Calculated properties

Q: What does PBEsol give for the (001) surface of BaSnF6 (space group Fm-3m) (9.1 Å film)?
A: The electron affinity is 3.54 eV.

Task: estimate the LDA result for the Ba2HfS2Se2 (001) surface (space group I4/mmm) (slab thickness = 16.2 Å).
Answer: electron affinity 4.29 eV

Task: estimate the vdW-DF3-opt2 result for the Ga2Al3As5 (010) surface (space group Cm) (slab thickness = 4.0 Å).
Answer: electron affinity 3.85 eV

Task: estimate the HSE06 result for the chalcopyrite CdSnSb2 (110) surface (slab thickness = 18.4 Å).
Answer: electron affinity 4.22 eV

Task: estimate the PBEsol result for the CdHg3ZnTe5 (100) surface (space group Imm2) (slab thickness = 6.8 Å).
Answer: electron affinity 4.06 eV

Q: What does mTASK give for the In3As2Sb (110) surface (space group Cmc21) (slab thickness = 13.0 Å)?
A: The electron affinity is 3.51 eV.

Task: estimate the LDA result for the (11-20) surface of CaAg2S2 (space group P-3m1) (4.1 Å film).
Answer: electron affinity 3.93 eV

Q: What does HSE06+D3 give for a sheet of LaH2I (space group R-3m) (1-layer slab)?
A: The electron affinity is 3.43 eV.